* non-crystalline InGaZnO4 with 6.9 surface OH groups per square nanometer, reaction O-H* + SiMe3(NMe2) → O-SiMe3* + HNMe2 (SiMe3(NMe2) = (dimethylamino)trimethylsilane), cell footprint 1.16 nm², gas pressure set to 10 Pa: transition-state theory on HSE06-D3(BJ)//r2SCAN+rVV10 (remark: not checked against measurements; one patch of a glass that a learned potential made; the slab has a lower form) k_B T² d ln k_des/dT for the gaseous product at 250 °C 0.48 eV, common logarithm of k_des in s⁻¹ for the volatile product at 250 °C 11.2
* α-cristobalite SiO2(101) with 4.9 single silanols per nm², band of the symmetric C-H stretch of CH3 bonded to O (2 modes per cell) at the reacting site after the step O-H* + SiPh(OMe)3 → O-SiPh(OMe)2* + MeOH, 1.6 nm² cell: rev-vdW-DF2 (remark: not checked against measurements; the product may have lower forms) infrared band strength per cell for out-of-plane polarisation 27 km/mol